- Sn₇CdO₈ (P4mm), Sb atom occupying a Sn lattice site (Sb(Sn)) (site 1 of 7), 1 in 14: r2SCAN+rVV10 N(E) within ~0.4 eV of E_F 0.137 states/eV per atom
- In₆Ir₄Ba, film, in (001) orientation,, about 10 Å thick (on the ordered crystal's own axes): mBEEF N(E) within ~0.2 eV of E_F 0.678 states/eV per atom
- RuTiSi (Pnma): HISS N(E) within ~0.4 eV of E_F 0.126 states/eV per atom
- IrSc₂ (Fd3̄m), W atom occupying a Sc lattice site (W(Sc)) (6-fold site), 1 in 16: TPSS (remark: doubtful: it includes the strain energy of another functional's geometry) substitution energy 1.13 eV
- TiNbO4 (Pmma), neutral Nb vacancy, 24-atom cell, from the pure elements: r2SCAN E_form 5.00 eV
- GdSeO₃Cl (Pnma), N atom occupying an O lattice site (N(O)) (2-fold site), 1 in 12: PBEsol net spin magnetization integrated over the cell 29 μ_B, largest on-site spin moment 6.870 μ_B
- TaAu₃Se₂S₂ (Cmm2): HSE06 formation energy from the elements -0.43 eV atom⁻¹
- Mn2FeGa (Fm-3m), neutral Ga vacancy, 32-atom cell: mBEEF N(E) within ~0.4 eV of E_F 0.728 states/eV per atom, spin polarization near E_F 24.09 %, net spin magnetization integrated over the cell 61.78 μ_B, largest on-site spin moment 3.323 μ_B
- W₂V₆Ti₃Ta (R3m): PBEsol volume 15.0 Å³/atom
- NbHf₂TiC₄ (P2/m): HSE06 N(E) within ~0.4 eV of E_F 0.186 states/eV per atom
- L12 niobium trialuminide: AM05 N(E) within ~0.4 eV of E_F 0.544 states/eV per atom
- NiZnAl4 (I41/amd), (110) surface, 10.2 Å film: SevenNet-l3i5 (machine-learned potential) γ_surf 1.13 J m-2
- Cu₄Zr₃Si₄ (C2/m), Ta atom occupying a Zr lattice site (Ta(Zr)) (12-fold site), 1 in 9: HSE06 substitution energy 1.55 eV
- Ti2Pt3Zn (C2/m), (100) surface, 8.2 Å film: PBEsol net magnetization 0.06 μB/atom
- α-quartz silica (P3₂21), Er atom occupying a Si lattice site (Er(Si)), 1 in 9: PBEsol substitution energy 1.98 eV
- Hf2AgPdCu2 (I4/mmm): optPBE-vdW volume 16.7 Å³/atom